Computed values

## W2Co3Mo3 [C2]
PBE results
remark: doubtful: it includes the strain energy of another functional's geometry
formation energy referenced to the P2/m phases of WMo3 and WCo3: 175.8 meV atom⁻¹